First-principles data

| formula | symmetry | system | theory | average DOS within approximately ±0.4 eV of the Fermi level [states/eV per atom] |
|---|---|---|---|---|
| Li3Au | Fm-3m | neutral Au vacancy, 32-atom cell | PBE+D3 | 0.346 |